rhombohedral Na2PbCl6 (sodium hexachloroplumbate(IV)) (R-3, no. 148), (0001) surface plane; band alignment in G0W0 (on r²SCAN's bands); ionisation energy by G0W0 9.84 eV; electron affinity by G0W0 at the most stable face 5.80 eV
trigonal LiBiO2 (P-3m1, no. 164), (0001) surface plane; band alignment in G0W0 (on r²SCAN's bands); ionisation energy by G0W0 7.08 eV; electron affinity by G0W0 at the most stable face 4.66 eV
Be3ZnPo2Te2 (Pm), (100) surface; band alignment in G0W0 (on r²SCAN's bands); ionisation energy by G0W0 5.72 eV; electron affinity by G0W0 at the most stable face 3.34 eV
orthorhombic Bi2O2S (bismuth oxysulphide) (Pnnm, no. 58), (010) surface plane; band alignment in G0W0 (on r²SCAN's bands); ionisation energy by G0W0 6.24 eV; electron affinity by G0W0 at the most stable face 4.62 eV
Ga2Al2SeS5 (Pc), (010) surface; band alignment in G0W0 (on r²SCAN's bands); ionisation energy by G0W0 7.17 eV; electron affinity by G0W0 at the most stable face 3.53 eV